Computed values

Crystal	Symmetry	Theory	Formation energy [eV per atom]
C54 TiGe2	Fddd	r2SCAN meta-GGA	-0.4
trigonal AgScSe2	P-3m1	HSE06 hybrid DFT	-1.3